At the PBEsol ΔSCF on HSE06 geometries level, a Si atom (bonded to 2 O at 1.64 to 1.65 Å and 2 Si at 2.32 to 2.34 Å; 0.7 Å from the defect's centre; 0.9 Å into the Si from the interface) at a regular Si-Si bond with added H (charge 0; spin moment 1 μB; 0.5 Å into the Si from the interface) in a stack of SiO2/Si(001) (model 3) (remark: atoms' shifts narrowly missed their lab check; one small model of the interface; the passivant doesn't stay bonded at the defect; the named bond stays whole, and another breaks; the frozen core made Si's shifts 12% too large in test molecules) shows an initial-state term of ΔEB(Si 2p) relative to the same atom in the defect-free model of 0.10 eV and a final-state component of the Si 2p CLS vs. the same atom in the defect-free cell of -0.03 eV.